First-principles data

Crystal; Symmetry; Case; Functional; Remark; Result; experiment
ScAg2; I4/mmm, tetragonal; -; PBEsol; -; "length of lattice vector a 3.503 Å; cell length c 8.807 Å"; a = 3.519, c = 8.992 Å (MoSi2 type)
gas-phase reaction Al(iPr-amd)3 + H2O → Al(OH)(iPr-amd)2 + HiPr-amd; -; iPr-amd: N,N'-diisopropylacetamidinato; transition-state theory on ωB97M(2)//PBE0-D3(BJ); "not checked against measurements; the barrier from the reactants' complex may be much higher"; "log10 of the pseudo-first-order rate coefficient (s⁻¹) at 200 °C under 100 Pa of the co-reactant -3.8; log10 of the pseudo-first-order rate coefficient (s⁻¹) at 300 °C under 100 Pa of the co-reactant -2.8; log10 of the pseudo-first-order rate coefficient (s⁻¹) at 400 °C under 100 Pa of the co-reactant -2.1"; -